Calculated properties

Q: What does M11-L give for AlMo6Nb (#123)?
A: The mean density of states in a window of roughly ±0.2 eV centred on EF is 0.856 states/eV per atom.